Simulation summary

Compound & Symmetry & Functional & Elastic constant C44 [GPa] & Poisson's ratio (Hill average) & Longitudinal speed of sound in a polycrystal [km/s] & Transverse speed of sound in a polycrystal [km/s] & Elastic Debye temperature [K] \\
\hline
indium scandium oxide (In$_3$ScO$_6$) & #146 & MACE-MPA-0+D3(BJ) (machine-learned potential) & 66.30 & 0.321 & 6.291 & 3.230 & 461.6 \\